- HfSnSe2Te2 (Pm), -1% biaxial strain in the (001) plane: r2SCAN+D3(BJ) density of states within about 0.4 eV of the Fermi energy 0.250 states/eV per atom, energy difference ΔE with respect to the unstrained lattice 1.864 meV per atom, mean biaxial stress (tension positive) -1.085 GPa
- trigonal Pd₇Ni₂Sn₂Sb (P-3m1, no. 164), constrained to the Cu₇Ni₂Sn₂Sb lattice: GGA-PBEsol density of states within about 0.4 eV of the Fermi energy 0.448 states/eV per atom
- parkerite-type Pd₃Bi₂Se₂: vdW-DF density of states within about 0.4 eV of the Fermi energy 0.383 states/eV per atom
- monoclinic VMo₂NbO₈ (P2/m, no. 10), (100) biaxial strain, ε_∥ = +1%, ε_⊥ = 0: GGA-PBEsol density of states within about 0.4 eV of the Fermi energy 0.588 states/eV per atom, energy difference ΔE with respect to the unstrained lattice 3.298 meV per atom, mean biaxial stress (tension positive) 5.345 GPa
- Ta11NbCr4 (Pm-3m), -1% uniaxial strain along [111]: GGA-PBEsol density of states within about 0.4 eV of the Fermi energy 1.196 states/eV per atom, energy difference ΔE with respect to the unstrained lattice 0.487 meV per atom, tension-positive uniaxial stress -1.130 GPa
- hexagonal Sr₃MnN₃ (P6₃/m, no. 176), AFM stacking of FM (0001) layers: mBEEF density of states within about 0.4 eV of the Fermi energy 0.416 states/eV per atom, max. atomic spin moment m_s 1.466 Bohr magnetons
- hexagonal Ni₃In₂Bi (P6/mmm, no. 191), 33% unlike-species pairs, P6/mmm ordering: GGA-PBEsol (remark: doubtful: a label or description may not fit the structure that was computed) density of states within about 0.4 eV of the Fermi energy 0.503 states/eV per atom, ΔE vs. P-6m2 order 20.82 meV per atom
- cubic Mn₄FeRu₃Ni₄Ga₄ (P-43m, no. 215): r²SCAN density of states within about 0.4 eV of the Fermi energy 0.515 states/eV per atom, DOS spin polarization near E_F 62.24 %, max. atomic spin moment m_s 3.429 Bohr magnetons
- γ-Au₉In₄, +3% isotropic strain within the (001) plane: BEEF-vdW density of states within about 0.4 eV of the Fermi energy 0.314 states/eV per atom, energy difference ΔE with respect to the unstrained lattice 9.324 meV per atom, mean biaxial stress (tension positive) 1.978 GPa
- tetragonal IrMn (P4/mmm, no. 123), (001) biaxial strain, ε_∥ = +1.5%, ε_⊥ = 0: HISS density of states within about 0.4 eV of the Fermi energy 0.566 states/eV per atom, DOS spin polarization near E_F -27.50 %, max. atomic spin moment m_s 4.144 Bohr magnetons
- NbSTe (F-43m), on the lattice of PtSTe: HSE06 density of states within about 0.4 eV of the Fermi energy 0.495 states/eV per atom, c11 -20.01 GPa, c12 73.80 GPa, c44 -76.44 GPa
- monoclinic VCrB₂ (Cm, no. 8): LDA density of states within about 0.4 eV of the Fermi energy 0.552 states/eV per atom
- LaPd3 (P63/mmc): HSE06 density of states within about 0.4 eV of the Fermi energy 0.256 states/eV per atom
- orthorhombic HfBi₂ (Pnma, no. 62): BEEF-vdW density of states within about 0.4 eV of the Fermi energy 0.343 states/eV per atom
- rhombohedral V₃MnSe₈ (R-3m, no. 166): OFR2 (remark: not the ground state) density of states within about 0.4 eV of the Fermi energy 0.484 states/eV per atom, DOS spin polarization near E_F 68.89 %, max. atomic spin moment m_s 3.133 Bohr magnetons
- orthorhombic triiron boride (Pnma, no. 62), +2% isotropic strain within the (010) plane: r²SCAN density of states within about 0.4 eV of the Fermi energy 0.508 states/eV per atom, DOS spin polarization near E_F -42.58 %, max. atomic spin moment m_s 2.808 Bohr magnetons
- monoclinic Y₆AsP₄Bi (C2/m, no. 12), under uniaxial strain of +0.8% in the [001] direction: mBEEF density of states within about 0.4 eV of the Fermi energy 0.095 states/eV per atom
- Co6Li2CdSi3 (Cmmm): r²SCAN (remark: doubtful: a missing or small moment may come from starting with too little spin, or none) density of states within about 0.4 eV of the Fermi energy 0.488 states/eV per atom
- rhombohedral ordered ScAs₀.₅Sb₀.₅ (R-3m, no. 166), 50% unlike-species pairs, P2/m ordering: optPBE-vdW density of states within about 0.4 eV of the Fermi energy 0.209 states/eV per atom
- CrCu4 (P-1): BEEF-vdW (remark: not the ground state) density of states within about 0.4 eV of the Fermi energy 0.530 states/eV per atom, max. atomic spin moment m_s 3.186 Bohr magnetons
- Pb5Ge6C (Pm): r²SCAN density of states within about 0.4 eV of the Fermi energy 0.388 states/eV per atom
- orthorhombic SrAu₂ZnSn (F222, no. 22), ordered, space group F222: GGA-PBEsol density of states within about 0.4 eV of the Fermi energy 0.440 states/eV per atom, ΔE vs. I-4m2 order 3.529 meV per atom
- hexagonal Cu₂VGaO₄ (P-6m2, no. 187): GGA-PBEsol density of states within about 0.4 eV of the Fermi energy 0.301 states/eV per atom, DOS spin polarization near E_F 77.05 %, max. atomic spin moment m_s 1.523 Bohr magnetons
- tetragonal La₃Ni₂S₆ (I4/mmm, no. 139), (001) biaxial strain, ε_∥ = +2.4%, ε_⊥ = 0: GGA-PBEsol density of states within about 0.4 eV of the Fermi energy 0.547 states/eV per atom, energy difference ΔE with respect to the unstrained lattice 15.22 meV per atom, mean biaxial stress (tension positive) 4.517 GPa